formula, space group, method, p-type pinning energy relative to the VBM [eV], E_CBM − E_pin for n-type doping [eV], "lower of the two doping limits, each measured into the gap from its band edge [eV]"
mercury monoxide, P3121, "the study of doping limits (r2SCAN+rVV10, against HSE06's band edges)", 0.40, -0.47, -0.47